Calculated properties

Compound & Space group & Case & Functional & Remark & Substitution energy [eV] \\
\hline
FeCoScSi$_2$ & I-4m2 & Mn$_{Fe}$, 1 in 5 & PBEsol & - & 0.5 \\
Ru2B3 & P63/mmc & Pd substituting for Ru, 1 in 16 & r²SCAN+SOC & doubtful: it includes the strain energy of another functional's geometry & 2.1 \\
AlCd$_2$AgO$_4$ & I-42m & Zn$_{Cd}$, 1 in 8 & PBEsol & - & -0.8 \\
Pd$_2$Si & P31m & Co$_{Si}$ (site 2 of 2), 1 in 9 & PBEsol & - & 2.9 \\
Ag2In2S3Te & C2 & P substituting for S (site 2 of 2), 1 in 12 & PBEsol & - & 1.4 \\
Co$_3$Fe$_2$ & I4/mmm & Ni$_{Co}$ (8-fold site), 1 in 15 & HSE06 & doubtful: it includes the strain energy of another functional's geometry & 0.3 \\
SnPbMgS$_3$ & P3m1 & Ge$_{Sn}$, 1 in 4 & r2SCAN & - & 0.5 \\
ordered SnS$_{0.25}$Se$_{1.75}$ & - & Bi$_{Se}$ (site 7 of 7) in a sheet, 1 in 21 & r2SCAN & doubtful & 1.8 \\
InLa$_5$Te$_4$ & I4/m & P$_{Te}$, 1 in 16 & LDA & doubtful: it includes the strain energy of another functional's geometry & 0.1 \\
PuGe$_3$ & P4/mmm & La$_{Pu}$, 1 in 8 & MACE-MPA-0 (machine-learned potential) & - & 0.0 \\
AuRh$_2$Ti$_3$ & P4/mmm & Nb$_{Ti}$ (next to 8 Rh and 4 Ti), 1 in 12 & MACE-MPA-0 (machine-learned potential) & - & 1.0 \\
CdSiN$_2$ & Pna2$_1$ & C$_{N}$ (site 2 of 2), 1 in 16 & HSE06 & doubtful: it includes the strain energy of another functional's geometry & 3.5 \\
Pd$_4$ScAs$_2$ & P4$_2$/mnm & P$_{As}$, 1 in 8 & HSE06 & - & -0.6 \\
Ti$_3$La$_4$O$_{12}$ & R-3 & Sc$_{Ti}$ (site 2 of 2), 1 in 6 & HSE06 & doubtful: it includes the strain energy of another functional's geometry & 2.7 \\
2H-TaSe$_2$ & P6$_3$/mmc & Nb$_{Ta}$, 1 in 8 & HSE06+D3(BJ) & doubtful: the cells may differ in a second way, such as a distortion that only some of them made, so their differences needn't come from the stated change & -0.3 \\
Hf4TiC2N3 & Immm & Cl substituting for C, 1 in 6 & HSE06 & doubtful: it includes the strain energy of another functional's geometry & 3.0 \\
PtPdNi6 & P4/mmm & Co substituting for Pd, 1 in 4 & r²SCAN+rVV10 & doubtful: it includes the strain energy of another functional's geometry & -0.1 \\
L10 CoPt & P4/mmm & Na substituting for Co, 1 in 16 & HSE06 & doubtful: it includes the strain energy of another functional's geometry & 1.2 \\
chalcopyrite CdGeP2 & I-42d & Sc substituting for Cd, 1 in 8 & PBEsol & doubtful: it includes the strain energy of another functional's geometry & -0.9 \\
ordered Sn$_{0.5}$Si$_{0.5}$O$_2$ & Cmmm & Al$_{Si}$, 1 in 4 & r2SCAN & - & 0.7 \\
GeSi11C2 & R3m & O substituting for C (site 1 of 2), 1 in 6 & r2SCAN & - & -4.2 \\
ordered MoAs$_{0.5}$P$_{0.5}$ & P-6m2 & Mn$_{Mo}$, 1 in 18 & r2SCAN & - & 0.6 \\
ordered Sr$_{0.375}$Ca$_{0.625}$ & Cmmm & Na$_{Ca}$ (site 2 of 3), 1 in 20 & optB88-vdW & doubtful: it includes the strain energy of another functional's geometry & 0.0 \\
Cr2GaC MAX phase & P63/mmc & Li substituting for Ga, 1 in 8 & PET-OMat-S (machine-learned potential) & - & 0.6 \\
SnCuPd$_2$ & P4/mmm & Bi$_{Sn}$, 1 in 8 & SOGGA11 & doubtful: it includes the strain energy of another functional's geometry & 1.1 \\
ordered Hf$_{0.25}$Zr$_{0.75}$Sb$_{0.5}$P$_{0.5}$ & P3m1 & S$_{P}$ (next to 3 Hf and 3 Zr), 1 in 8 & PET-OMAD-S (machine-learned potential) & - & -0.1 \\
ZnCu$_2$O$_4$ & R3m & Au$_{Zn}$ (6-fold site), 1 in 4 & SOGGA & doubtful: it includes the strain energy of another functional's geometry & 3.0 \\
In$_3$Sr$_2$ & C2/m & Pb$_{In}$ (site 1 of 3), 1 in 18 & r2SCAN & - & -0.2 \\
YPdAs & P4/nmm & P substituting for As, 1 in 8 & PBEsol & - & -0.2 \\
InCuLa & P31m & Ga$_{In}$, 1 in 9 & r2SCAN & - & 0.1 \\
B11 AgTi & - & In$_{Ag}$, 1 in 16 & PBEsol & - & -0.2 \\
SnAu$_2$U & R-3m & Pb$_{Sn}$, 1 in 8 & PET-OMat-S (machine-learned potential) & - & 0.6 \\